DFT results

compound; space group; case; functional; remark; result
aqueous conversion of [Pb(SO4)2(H2O)3]²⁻ (roughly square pyramidal, singlet, ligand bound by 2 sulfuryl O) to [Pb(SO4)2]²⁻ (pyramidal, with the ion at the apex, singlet, ligand bound by 4 sulfuryl O); -; "balanced by liquid water; ligand, in any protonation state: sulfate"; ωB97M-V/SMD//B3LYP-D4 with no outer waters; not checked against measurements; standard Gibbs energy change at 25 °C -15.3 kJ/mol
clean GaSb(110); -; "reaction H2O(g) → OH* + H* (dissociative adsorption; OH goes to the Ga atom and H to the Sb atom) at two bonded surface atoms (bare Ga and bare Sb), 1.58 nm² cell"; transition-state theory on rev-vdW-DF2//r2SCAN+rVV10; r2SCAN+rVV10 missed its lab check on barriers; "log10 of the rate of crossing the barrier in s⁻¹ (from the gas at 1 Torr, per free site, 400 °C) -2.2; log10 of the rate of crossing the barrier in s⁻¹ (from the gas at 1 Torr, per free site, 550 °C) -1.3; log10 of the rate of crossing the barrier in s⁻¹ (from the gas at 1 Torr, per free site, 700 °C) -0.6; log10 of the rate constant of crossing the barrier in s⁻¹ (from the adsorbed state, 400 °C) 3.6; log10 of the rate constant of crossing the barrier in s⁻¹ (from the adsorbed state, 550 °C) 5.3; log10 of the rate constant of crossing the barrier in s⁻¹ (from the adsorbed state, 700 °C) 6.5"
tetragonal molybdenum disilicide; I4/mmm; Mo excess of 0.2 at.%; RPBE + dilute-defect thermodynamics; "the same calculation in r2SCAN missed its lab check on diffusion in compounds; a lower path may exist; may not be converged with the cell's size"; "effective activation energy at 300 °C of diffusion by the Mo vacancy, formation plus migration (along c) 11.63 eV; effective activation energy at 300 °C of diffusion by the Mo antisite-vacancy pair, formation plus migration (along c) 2.92 eV; effective activation energy at 300 °C of diffusion by the Si antisite-vacancy pair, formation plus migration (along c) 17.83 eV; effective activation energy at 300 °C of diffusion by the divacancy, formation plus migration (along c) 9.44 eV; effective activation energy at 300 °C of diffusion by the Mo interstitial, formation plus migration (along c) 7.99 eV; effective activation energy at 300 °C of diffusion by the Si interstitial, formation plus migration (along c) 8.58 eV"
o-hafnium oxide; Pca2₁; C_O–Sc_Hf complex, charge 0, spin 1/2, on the O site with 3 Hf at a mean 2.10 Å, about C1 symmetry, nucleus: O with 3 Hf at 2.04 to 2.12 Å, 2.65 Å from the atom with the most spin; HSE06; "this charge is never the stable one; the electron may be partly the host's own"; "isotropic ¹⁷O hyperfine coupling a -10.6 MHz; axial ¹⁷O hyperfine coupling b (A∥ = a + 2b) -4.10 MHz; quadrupole coupling eQVzz/h of ¹⁷O 1.79 MHz; field-gradient asymmetry η 0.37; net spin on the atom (in its Voronoi cell) 0.029 electrons; net s spin on the atom (in its PAW sphere) 0.001 electrons"
HCl-induced splitting of ScCl₂(H₂O)-NHSc(OH)₂(H₂O) (ScN model cluster) at its Sc–N bond under aqueous conditions; -; via initial addition of the incoming ligand to the metal, 1 M etchant as a preformed complex, 3 added explicit waters; LC-ωPBE-D3(BJ)/SMD//B3LYP-D4; "this method missed its lab check; the metal has fewer neighbors than in many solids, so may react far more easily than its film; the metal may hold too few waters; ωB97M-V's barriers on metals are below measured ones; forms with a further bridge, which can be much lower, were left out"; "Gibbs energy barrier at 25 °C (largest rise from the reactants or any minimum reached first) 66.1 kJ/mol; log10 of the Eyring rate per bond in s⁻¹ (25 °C, 1 mol/L of preassociated etchant) 1.2"
a single Ir adatom on Al(111) under 1.5% of biaxial compression; -; -; transition-state theory on RPBE; "not checked against measurements; the prefactor is assumed, and may be tenfold off"; "rate per path of hopping in the easiest direction (25 °C) 2.8e+09 s⁻¹; rate per path of hopping in the easiest direction (100 °C) 1.6e+10 s⁻¹; rate per path of hopping in the easiest direction (250 °C) 1.3e+11 s⁻¹; rate per path of hopping in the easiest direction (400 °C) 4.6e+11 s⁻¹"
H-covered Ge(110) with one adatom bound to each topmost Ge; -; "etch step (*Ge)(*GeH)GeF2 → the surface without it + GeF2(g) (GeF2 leaving; once the site has reacted with 1 HF), A_cell = 1.36 nm²"; r2SCAN+rVV10; so low a frequency is only rough; lower bound on the transition state's imaginary frequency 147 cm-1
ZrSiO4; I41/amd; La on Zr's site, charge -1; r2SCAN; such values missed their lab check, which had only other elements; initial-state Zr 3d binding-energy shift from the perfect crystal (mean over 4 atoms 3.7 Å from the defect's centre) -0.29 eV
heavily doped AlAs (F-43m) with 3.12% substitution of As by Se ([Se] = 6.8×10²⁰ cm⁻³); -; without spin-orbit coupling, periodic arrangement of neutral dopant atoms, undoped bulk r2SCAN cell dimensions; HSE06 on r2SCAN geometries; not checked against measurements; "shift on doping of the lowest level into which the conduction band edge splits -0.166 eV; spectral weight of the lowest level into which the conduction band edge splits 32 %; shift on doping of the second-lowest level into which the conduction band edge splits -0.014 eV; spectral weight of the second-lowest level into which the conduction band edge splits 67 %"
orthorhombic MgZnO₂; Pmc2₁; Pdᵢ defect, ordered alloy, chemical potentials referenced to the elemental phases; rev-vdW-DF2 with HSE06 band edges; "a lower state may be missing; not checked against measurements"; "formation energy with Fermi level in mid gap 4.16 eV; most stable charge with Fermi level in mid gap 0.00 e"
amorphous In-Ga-Zn oxide (In:Ga:Zn = 3:2:1); -; "O atom (bonded to 1 In, 1 Ga and 2 Zn; 3.64 Å from the defect) at interstitial H (charge -1; as a hydroxyl; nearest metals Zn at 2.2 Å, Zn at 2.4 Å, Zn at 2.5 Å, In at 3.0 Å and In at 3.1 Å)"; r2SCAN; "such values missed their lab check; a learned potential made the glass; the structure isn't a minimum in HSE06; it may ionize in a larger cell; metals trap two of the electrons, and in HSE06 such forms are almost never as stable as charge +1"; "quadrupole coupling C_Q of ¹⁷O -2.50 MHz; field-gradient asymmetry η 0.40"
IrO2; P42/mnm; interstitial P, most stable site, P next to 3 O, host Ir displaced off the lattice sites, P taken from P2 gas; r2SCAN; not checked against measurements; "solution energy (without zero-point energy) 0.73 eV; solution energy (with zero-point energy) 0.82 eV"
β-gallium oxide; C2/m; Fe_Ga–Mg_Ga complex, charge +1, spin 3/2, on the Ga site with 6 O at a mean 2.00 Å and the Ga site with 6 O at a mean 2.00 Å, about C1 symmetry, nucleus: O with 1 Fe at 1.83 Å and 2 Ga at 1.91 to 2.05 Å, 1.83 Å from the atom with the most spin; HSE06; the ground state is unsure; "principal ¹⁷O hyperfine value (smallest in size) 6.68 MHz; principal ¹⁷O hyperfine value (middle in size) -8.25 MHz; principal ¹⁷O hyperfine value (largest in size) -19.9 MHz; core-polarization part of the isotropic ¹⁷O hyperfine coupling 1.70 MHz"
reaction Al(N(CH3)2)2Br* → Al(N(CH3)2)Br* + N(CH3)2* on Al-terminated D023-ZrAl3(110); -; -; RPBE//rev-vdW-DF2; this method puts whole depositions too far uphill; reaction energy (each species adsorbed separately) -0.51 eV
Ir(111), with a quarter layer of O in fcc hollows (2×2); -; "Cl atom (bonded to Sn, and to Ir of the surface; one of 2 alike) of intact adsorbed SnCl4, coverage 0.98 per nm²"; PBEsol ΔSCF on r2SCAN+rVV10 geometries; "not checked against measurements; at best metastable, as a reacted form is lower"; core-level Cl 2p3/2 binding-energy shift (relative to Cl bonded to Sn in gaseous SnCl4, after adding the adsorbate-free surface's work function) -2.75 eV
fourth transition state in the aqueous cleavage of the Si-O bond of Si(OH)F₂-OSi(OH)₃ (a cluster model of SiO₂) by H₂F₃⁻; -; "3 further explicit waters, etchant at 1 mol/L, associative path; at this point: H transfer"; B3LYP-D4/C-PCM; -; "Si-O distance (bond to the leaving group) 1.868 Å; magnitude of the imaginary frequency 384 cm-1"
RuCl₂(CO)₃ adsorption on the Ru/Si-terminated CsCl-type RuSi(110) surface bearing 4.1 I per nm²; -; slab cell with a surface area of 0.97 nm²; optB88-vdW//rev-vdW-DF2; "the same calculation in rev-vdW-DF2 missed its lab check on clean surfaces; it binds differently on the clean surface"; change in adsorption energy from the clean surface (positive if weaker) 1.15 eV
zinc-blende InP; F-43m; Ge on P's site, charge 0, spin 1/2, about C1 symmetry, nucleus: In with 3 P at 2.56 to 2.58 Å and 1 Ge at 2.58 Å, 2.58 Å from the atom with the most spin; r2SCAN on HSE06 geometries; "sensitive to the k-mesh; the isotropic part lacks core polarization; in a test radical the isotropic part was over 25% off the all-electron value"; "isotropic ¹¹⁵In hyperfine coupling a -56.9 MHz; axial ¹¹⁵In hyperfine coupling b (A∥ = a + 2b) 2.51 MHz"
(H₂)_i in amorphous In–Ga–Zn–O (In:Ga:Zn = 4:2:3); -; void-adjacent site average; DD-PBE0 + transition-state theory with r2SCAN prefactors; "a learned potential made the glass; not checked against measurements"; "log10 of the lowest-barrier hop's rate per second (charge 0, H2 moves to another place, at 100 °C) -5.6; log10 of the lowest-barrier hop's rate per second (charge 0, H2 moves to another place, at 250 °C) -0.4; log10 of the lowest-barrier hop's rate per second (charge 0, H2 moves to another place, at 400 °C) 2.5"
indium gallium oxide (amorphous, 1 In per 1 Ga); -; "In atom (with a share of the trapped electrons; neighbours O at 2.11, 2.19 and 2.24 Å; nearest metal Ga at 2.62 Å; 1.77 Å from the defect) at an O vacancy holding one H (charge -1; as H on metal; the missing O was bonded to 2 In and 1 Ga; nearest metals Ga at 1.5 Å, In at 1.8 Å, In at 2.3 Å, Ga at 3.0 Å and Ga at 3.3 Å)"; r2SCAN; "a learned potential made the glass; it may ionize in a larger cell; metals trap two of the electrons, and in HSE06 such forms are almost never as stable as charge +1"; gain of s electrons in the atom's sphere (relative to the same atom without the defect) 0.18
amorphous hydrogenated silicon carbonitride (a-SiCN:H) containing 21 at.% hydrogen (Si₄₆N₃₂C₂₆H₂₈ model); -; reaction Si-H + HBr → Si-Br + H2 of one molecule with one Si-H bond, at one typical bond of length 1.5 Å, where the Si under attack is bound to H at 1.50 Å and three C at 1.78, 1.82 and 1.97 Å, and the departing H to 1 Si; PBE0-D3(BJ) on r2SCAN+rVV10 geometries; "not checked against measurements; the glass is a bond-switching model; this glass's gap and easiest reactions may be those of defects"; energy of the molecule beside the bond before it reacts (relative to the free gas and the empty glass) -0.63 eV
c-silicon; -; Zn_Si–Fᵢ complex, energetically preferred configuration in each charge state; HSE06; -; "lowest principal value of the elastic dipole (positive if it expands the crystal) (charge 0) 2.3 eV; middle principal value of the elastic dipole (positive if it expands the crystal) (charge 0) 10.3 eV; highest principal value of the elastic dipole (positive if it expands the crystal) (charge 0) 16.3 eV"
solid C12H28GeN2O2Se (SMILES CC1(C)C[N+](C)(C)[Ge-]2([Se-])([O]1)[O]C(C)(C)C[N+]2(C)C); -; molecular crystal, space group P21/c, 4 formula units per primitive cell; rev-vdW-DF2; -; "mean Ge-Se bond length 2.276 Å; mean Ge-O bond length 1.840 Å; mean Ge-N bond length 2.182 Å; shortest intermolecular H-H contact 2.20 Å; shortest intermolecular Se-H contact 2.82 Å; shortest intermolecular C-H contact 2.95 Å"
CH₂OH* on CO-precovered Mo(110), 7.1 CO nm⁻²; -; slab cell with a surface area of 1.12 nm²; rev-vdW-DF2; -; "net Bader charge on the adsorbate -0.38 e; work function change on adsorption -0.61 eV; highest harmonic wavenumber of the adsorbate 3498 cm-1"